tetragonal Al3Zr (#139), unsupported nanowire of diameter 0.48 nm with its axis along [110], made, D0₂₃ structure, 6 atoms per repeat unit, composition Al4Zr2 by PBEsol on rescaled r²SCAN geometries (remark: not checked against measurements) -> per-atom excess energy E_exc vs. bulk (0 K, extra atoms vs. Zr metal) 1.755 eV/atom, excess energy per unit nominal surface area at 0 K with metallic zirconium as the reference for surplus atoms 1.98 J/m2
Ta2N (P-3m1), free-standing 0.47 nm diameter [2-1-10] nanowire, 4 atoms per repeat, as Ta2N2 by RPBE on rescaled r²SCAN geometries (remark: not checked against measurements) -> excess energy over the bulk crystal (0 K, surplus atoms referred to N2) 1.251 eV/atom, excess energy per nominal surface area (0 K, surplus atoms referred to N2) 1.73 J/m²
Al3Hf (I4/mmm), free-standing 0.47 nm thick (112) film, D022 structure, 2 atomic layers by r2SCAN (remark: not checked against measurements) -> excess energy with respect to bulk at 0 K 0.644 eV/atom, excess energy normalized by the nominal surface area at 0 K 1.43 J/m2
cubic OsAl (#221), free-standing (100) nanofilm (thickness 0.45 nm), 3 atomic planes thick, aluminum outermost on each side by RPBE on rescaled r²SCAN geometries (remark: not checked against measurements; the relaxation wasn't fully converged) -> per-atom excess energy E_exc vs. bulk (0 K, extra atoms vs. Al metal) 0.391 eV/atom, excess energy per unit nominal surface area at 0 K with metallic aluminum as the reference for surplus atoms 1.02 J/m2
cubic OsSi (#221), unsupported nanowire of diameter 0.79 nm with its axis along [110], made, 16 atoms per unit cell, composition Os8Si8 by RPBE on rescaled r²SCAN geometries (remark: not checked against measurements) -> excess energy with respect to bulk at 0 K 0.952 eV/atom, excess energy normalized by the nominal surface area at 0 K 2.32 J/m2
cubic TaN (#225), free-standing (110) nanofilm (thickness 1.87 nm), 12-layer slab by RPBE on rescaled r²SCAN geometries (remark: not checked against measurements) -> excess energy with respect to bulk at 0 K 0.089 eV/atom, excess energy normalized by the nominal surface area at 0 K 1.23 J/m2
ScAl (Pm-3m), free-standing 0.95 nm thick (110) film, 4 atomic layers by r2SCAN (remark: not checked against measurements) -> excess energy with respect to bulk at 0 K 0.338 eV/atom, excess energy normalized by the nominal surface area at 0 K 1.35 J/m2
orthorhombic HfSi2 (#63), unsupported nanowire of diameter 0.92 nm with its axis along [100], made, 15 atoms per unit cell, composition Hf5Si10 by RPBE on rescaled r²SCAN geometries (remark: not checked against measurements; partly reconstructed from the ideal cut) -> excess energy with respect to bulk at 0 K 0.718 eV/atom, excess energy normalized by the nominal surface area at 0 K 1.60 J/m2
cubic PtAl2 (#225), free-standing (110) nanofilm (thickness 0.42 nm), 2-layer slab by RPBE on rescaled r²SCAN geometries (remark: not checked against measurements) -> excess energy with respect to bulk at 0 K 0.659 eV/atom, excess energy normalized by the nominal surface area at 0 K 1.25 J/m2
orthorhombic Cu3Al (#59), unsupported nanowire of diameter 0.98 nm with its axis along [001], made, a shorter than b, 28 atoms per repeat, as Al7Cu21 by PBEsol on rescaled r²SCAN geometries (remark: not checked against measurements) -> excess energy with respect to bulk at 0 K 0.589 eV/atom, excess energy normalized by the nominal surface area at 0 K 1.93 J/m2
trigonal Pt2Al3 (#164), unsupported nanowire of diameter 0.98 nm with its axis along [2-1-10], made, 20 atoms per unit cell, composition Al12Pt8 by PBEsol on rescaled r²SCAN geometries (remark: not checked against measurements; partly reconstructed from the ideal cut) -> excess energy with respect to bulk at 0 K 0.795 eV/atom, excess energy normalized by the nominal surface area at 0 K 1.97 J/m2
cubic Al2Sc (#227), free-standing (111) nanofilm (thickness 2.4 nm), 21-atomic-layer slab, Al-terminated on both sides, unrelaxed spacing of 1.64 Å to the subsurface Sc layer by PBEsol on rescaled r²SCAN geometries (remark: not checked against measurements) -> per-atom excess energy E_exc vs. bulk (0 K, extra atoms vs. Al metal) 0.100 eV/atom, excess energy per unit nominal surface area at 0 K with metallic aluminum as the reference for surplus atoms 1.07 J/m2